Calculated properties

orthorhombic InAl2P3 (Imm2); DFT-PBEsol (remark: without LO-TO splitting); maximum zone-center phonon frequency (no LO-TO splitting) 438 cm-1